DFT results

| compound | space group | functional | lowest optical phonon frequency at Γ (imaginary shown as negative) [cm-1] |
|---|---|---|---|
| rhombohedral Hg₆S₅Se | R3m, No. 160 | Stillinger-Weber (force field) | 25.41 |